Simulation summary

(100)-oriented cristobalite-type BAsO4 surface (space group I-4) by band alignment in G0W0 (on r2SCAN's bands) → quasiparticle ionisation energy (IE) from G_0W_0 12.19 eV, EA (G0W0, most stable surface) 3.89 eV
(100)-oriented PbBaLi2S4 surface (space group I-42m) by band alignment in G0W0 (on r2SCAN's bands) → quasiparticle ionisation energy (IE) from G_0W_0 7.57 eV, EA (G0W0, most stable surface) 4.64 eV
(001)-oriented PbGeS2 surface (space group P-1) by band alignment in G0W0 (on r2SCAN's bands) → quasiparticle ionisation energy (IE) from G_0W_0 5.21 eV, EA (G0W0, most stable surface) 3.51 eV
(010)-oriented TlSbO2 surface (space group C2/c) by band alignment in G0W0 (on r2SCAN's bands) → quasiparticle ionisation energy (IE) from G_0W_0 5.45 eV, G0W0 electron affinity 3.13 eV
(100)-oriented Ti3PbO8 surface (space group P-421m) by band alignment in G0W0 (on r2SCAN's bands) → quasiparticle ionisation energy (IE) from G_0W_0 8.28 eV, EA (G0W0, most stable surface) 5.59 eV
(100)-oriented GaInHgS4 surface (space group I-4) by G0W0@r2SCAN, with the vacuum from r2SCAN → quasiparticle ionisation energy (IE) from G_0W_0 7.99 eV, G0W0 electron affinity 5.33 eV
BiZnO2Cl (space group P21/m), (100) surface by band alignment in G0W0 (on r2SCAN's bands) → quasiparticle ionisation energy (IE) from G_0W_0 8.21 eV, EA (G0W0, most stable surface) 2.98 eV
(110)-oriented InZnIO6 surface (space group P42nm) by band alignment in G0W0 (on r2SCAN's bands) → quasiparticle ionisation energy (IE) from G_0W_0 9.84 eV, EA (G0W0, most stable surface) 7.02 eV
(001)-oriented GeS2 surface (space group P42/nmc) by band alignment in G0W0 (on r2SCAN's bands) → quasiparticle ionisation energy (IE) from G_0W_0 7.00 eV, EA (G0W0, most stable surface) 4.23 eV
WMoO6 (space group P-1), (001) surface by band alignment in G0W0 (on r2SCAN's bands) → quasiparticle ionisation energy (IE) from G_0W_0 9.00 eV, EA (G0W0, most stable surface) 5.68 eV
(001)-oriented TaS2Cl2 surface (space group C2/m) by band alignment in G0W0 (on r2SCAN's bands) → quasiparticle ionisation energy (IE) from G_0W_0 6.27 eV, EA (G0W0, most stable surface) 3.51 eV
(100)-oriented tetragonal perovskite TiPbO3 surface by band alignment in G0W0 (on r2SCAN's bands) → quasiparticle ionisation energy (IE) from G_0W_0 6.12 eV, EA (G0W0, most stable surface) 2.71 eV [experiment: TiPbO3 (P4mm): ionisation energy 6.9 eV (valence band maximum relative to vacuum)]
(01-12)-oriented ZnPbF6 surface (space group R-3) by band alignment in G0W0 (on r2SCAN's bands) → quasiparticle ionisation energy (IE) from G_0W_0 12.24 eV, G0W0 electron affinity 6.82 eV
(010)-oriented NbO2Br surface (space group Cmcm) by band alignment in G0W0 (on r2SCAN's bands) → quasiparticle ionisation energy (IE) from G_0W_0 8.36 eV, EA (G0W0, most stable surface) 5.85 eV
(11-20)-oriented MoO3 surface (space group R3c) by band alignment in G0W0 (on r2SCAN's bands) → quasiparticle ionisation energy (IE) from G_0W_0 9.61 eV, EA (G0W0, most stable surface) 5.58 eV [experiment: MoO3 (Pnma): ionisation energy 9.5 eV, electron affinity 6.4 eV]
(010)-oriented AlTl2TeI3 surface (space group P-1) by band alignment in G0W0 (on r2SCAN's bands) → quasiparticle ionisation energy (IE) from G_0W_0 6.14 eV, EA (G0W0, most stable surface) 3.13 eV
(100)-oriented SnCdSrS4 surface (space group I-4) by band alignment in G0W0 (on r2SCAN's bands) → quasiparticle ionisation energy (IE) from G_0W_0 7.45 eV, G0W0 electron affinity 4.44 eV
Ag3TaSe4 (space group P-43m), (110) surface by band alignment in G0W0 (on r2SCAN's bands) → quasiparticle ionisation energy (IE) from G_0W_0 5.66 eV, EA (G0W0, most stable surface) 3.05 eV
(001)-oriented Cd3HgLi8Cl16 surface (space group Pm) by band alignment in G0W0 (on r2SCAN's bands) → quasiparticle ionisation energy (IE) from G_0W_0 10.07 eV, EA (G0W0, most stable surface) 5.70 eV